Computed values

* underdense amorphous InGaZnO$_4$ of density 5.24 g/cm³, Ga atom (bonded to 4 O; 3.41 Å from the defect) at an O vacancy holding two H (charge 0; as two H on metals; the missing O was bonded to 2 In and 2 Zn; nearest metals In at 1.9 Å, In at 2.2 Å, Zn at 2.3 Å, Zn at 2.3 Å and Ga at 3.4 Å): DFT-r2SCAN (remark: such values missed their lab check; a learned potential made the glass) gallium-71 quadrupolar coupling C_Q 23.8 MHz, η (EFG) 0.07
* am-Ga$_2$O$_3$, Ga atom (bonded to 4 O; 3.47 Å from the defect) at an O vacancy (charge 0; the missing O was bonded to 3 Ga; nearest metals Ga at 1.1 Å, Ga at 1.7 Å, Ga at 2.6 Å, Ga at 3.1 Å and Ga at 3.5 Å): DFT-r2SCAN (remark: such values missed their lab check; a learned potential made the glass) gallium-71 quadrupolar coupling C_Q 23.3 MHz, η (EFG) 0.78